Calculated properties

Within r2SCAN meta-GGA, the P-4m2 phase of Si3Ge with arsenic substituted for 2.08% of its silicon atoms (7.5×10²⁰ dopants per cm³) (ordered alloy, periodic array of neutral dopants, site beside 2 Si and 2 Ge, at the undoped r2SCAN lattice, site symmetry mm2, no spin-orbit coupling) (remark: not checked against measurements; another form is close in energy, and other methods may prefer it; the sampled k-points may miss some valleys) is found to have an EF relative to the CB edge (undoped host, equal number of excess electrons, jellium countercharge) of 0.397 eV. Within B2GP-PLYP-D3(BJ)//ωB97X-D3(BJ), gaseous Rh(OH)3 (name: trihydroxorhodium) is found to have a S–T gap E_triplet − E_singlet (without ZPVE) of 0.60 eV. the reaction Al(C2H5)3* → Al(C2H5)2* + C2H5* on Al-terminated RuAl(100) precovered with 4.7 C2H5 per nm² (surface cell area 1.07 nm²) was studied in RPBE//rev-vdW-DF2 (remark: the barrier may be too high, as the path starts above the reactants' lowest state; the layer rearranges into a higher form than its reference, and a lower one may exist; the reactant is unbound in this method, so this means little), where its activation barrier relative to the adsorbed reactant equals 2.97 eV. inward H diffusion at Rh(111) (H_ads → H_sub for the weakest-bound of 6 adatoms per cell (10.6 atoms nm⁻²), minimum-energy sites, subsurface site taken within the first 2.15 Å, coadsorbates staying on the surface) was studied in BEEF-vdW on rescaled rev-vdW-DF2 geometries (remark: not checked against measurements), where its overall ΔE‡ (no ZPE correction) equals 0.75 eV. Within r2SCAN+rVV10, a free-standing (011) film of 8 cation layers cut from polar orthorhombic (Pca21) ZrO2 (polar axis c, with 2 H2O taken up on each face per 38 Å² cell) (remark: not checked against measurements; includes the effect of the field from its faces' net charge; it may have no barrier to the lower form; only metastable) is found to have an excess stress per surface in the direction of the 5.27 Å cell edge (positive values tensile) of -1.06 N/m, an excess stress per surface transverse to the 5.27 Å cell edge (positive values tensile) of 0.54 N/m and an absolute off-diagonal in-plane component of the excess stress tensor per face, with one axis along the 5.27 Å cell edge of 0.03 N/m. Within rev-vdW-DF2, CH3NCHC(CH2)O/NiSi(010) (Ni/Si-terminated, axis convention b < a < c) is found to have an adsorbate net charge from Bader charge analysis of -2.08 e, a work function shift on adsorption at 1 adsorbate per 1.16 nm² of -0.56 eV and a highest harmonic wavenumber of the adsorbate of 3141 cm^-1. the gas-phase dissociative electron attachment e⁻ + ReO2(NMe2) → ReO2 + NMe2⁻ was studied in ωB97M-V//ωB97X-D3(BJ) (remark: not checked against measurements), where its 0 K thermochemical threshold energy equals 3.98 eV. The reaction N-H* + Mo(NtBu)2(NMe2)2 → N-Mo(NtBu)(NHtBu)(NMe2)2* (Mo(NtBu)2(NMe2)2 = bis(tert-butylimido)bis(dimethylamido)molybdenum) on AlN(0001), with NH2 on three in four of the top Al atoms and NH3 on the rest (1.00 nm² cell, gas at 10 Pa) was studied in transition-state theory on ωB97M-V//r2SCAN+rVV10 (remark: r2SCAN+rVV10 missed its lab check on sticking probabilities; a lower path may exist; crowded by its periodic images; the polar slab has an unscreened field; the saddle may be that of another motion; with estimated vibrations), where its log10 of the first-order rate constant for reaction of the adsorbed species, in s⁻¹, at 250 °C equals -11.4. A Ga atom (neighbours O at 1.83, 1.84 and 1.86 Å; nearest metal Ga at 3.06 Å; 1.82 Å from the defect) with the most spin in its sphere at an O vacancy (charge +1; the missing O was bonded to 2 In and 1 Ga; nearest metals Ga at 1.8 Å, In at 2.3 Å, In at 2.4 Å, Ga at 3.2 Å and In at 3.4 Å) in underdense amorphous InGaZnO4 of density 5.24 g/cm³ was studied in HSE06 on r2SCAN geometries (remark: a learned potential made the glass; this form is never the stable one in HSE06), where its s-projected atomic spin population (PAW sphere) equals 0.112 electrons, its p-orbital spin population in the atom's PAW sphere equals 0.105 electrons and its l = 2 spin population in the atom's PAW augmentation sphere equals 0.010 electrons. C2H2 on Ir(211) was studied in r2SCAN+rVV10//rev-vdW-DF2 (remark: the same calculation in rev-vdW-DF2 missed its lab check on binding energies), where its harmonic Gibbs free energy of adsorption at 10 Pa and 200 °C equals -2.52 eV, its harmonic Gibbs free energy of adsorption at 10 Pa and 300 °C equals -2.25 eV and its harmonic Gibbs free energy of adsorption at 10 Pa and 400 °C equals -1.99 eV. Within PBEsol + transition-state theory with r2SCAN vibrations, Cu2Al3 (space group P-3m1) (0.2 at.% excess Cu) (remark: the same calculation in r2SCAN missed its lab check on diffusion in compounds; a lower path may exist) is found to have an Arrhenius activation energy of the basal-plane mass-transport diffusion coefficient of Al (not the tracer coefficient) at 300 °C of 1.17 eV, a common logarithm of the basal-plane net-transport diffusivity (not the tracer value) of aluminum in cm²/s at 100 °C of -17.5, a common logarithm of the basal-plane net-transport diffusivity (not the tracer value) of aluminum in cm²/s at 300 °C of -12.2 and a common logarithm of the basal-plane net-transport diffusivity (not the tracer value) of aluminum in cm²/s at 400 °C of -10.6. the gas-phase ion-pair process e⁻ + IrH(PF3)2 → IrH(PF3)⁺ + PF3⁻ + e⁻ was studied in r2SCAN-D4//ωB97X-D3(BJ) (remark: not checked against measurements), where its 0 K thermochemical threshold energy equals 10.27 eV. Within r2SCAN+rVV10, wurtzite Al0.67Sc0.33N alloyed with Ga at 16.7% of the cation sites (film orientation (0001), 0% biaxial strain, Al24Sc16Ga8N48 simulation cell, one quasi-random structure) (remark: not checked against measurements) is found to have an open-circuit longitudinal sound velocity along the c axis of 8.29 km/s. the gas-phase reaction Zn(nPr)Cl → ZnCl + nPr was studied in r2SCAN-D4//PBE0-D3(BJ) (remark: the same calculation in ωB97M-V missed its lab check), where its BDE at 298 K equals 272.8 kJ/mol. outward diffusion of F at the Al/Co-terminated CoAl(110) surface (1.5 F atoms/nm², from its most stable site up to 2.15 Å deep to that on the surface) was studied in BEEF-vdW + harmonic transition-state theory on rescaled rev-vdW-DF2 geometries and vibrations (remark: not checked against measurements), where its common logarithm of the first-order rate constant (s⁻¹) at 200 °C equals 13.0, its common logarithm of the first-order rate constant (s⁻¹) at 300 °C equals 13.0 and its common logarithm of the first-order rate constant (s⁻¹) at 400 °C equals 13.0. the aqueous oxidation of the Si-H bond of SiH-H on an edge of a ten-atom cage cut from silicon and capped with H, as on a (100) face (a cluster model of silicon) by HO2⁻ (microsolvated by 3 additional H2O, c(etchant) = 1 mol/L, oxidation in multiple steps) was studied in ωB97M-V/SMD//B3LYP-D4 (remark: this method missed its lab check), where its Eel(reactant complex) − Eel(separated reactants) equals -32.9 kJ/mol, its electronic energy of the first saddle point (Si–O bond formation) measured from the separated reactants equals -22.4 kJ/mol, its electronic energy change on forming the intermediate adduct from the isolated reactants equals -49.2 kJ/mol and its electronic energy of the post-reactive complex measured from the reactants at infinite separation equals -481.8 kJ/mol.